Simulation summary

crystal; space group; case; theory; remark; result
tetragonal Li4PbSe2I2; P4/mmm, No. 123; +3.6% uniaxial strain along [100], other dimensions held; DFT-PBE; -; "mean distance to the nearest neighbour 2.729 Å; shortest distance from I to its first shell of neighbours 3.099 Å; longest distance from I to its first shell of neighbours 3.391 Å"
trigonal TaMoN2; P3m1, No. 156; -; DFT-r2SCAN; -; volume 10 Å³/atom
hexagonal MoReS2Se2; P-6m2, No. 187; -; optB88-vdW; doubtful: it includes the strain energy of another functional's geometry; formation energy -0.5 eV/atom
HfSSe; -; 2D form; DFT-PBE; -; electron affinity 5.0 eV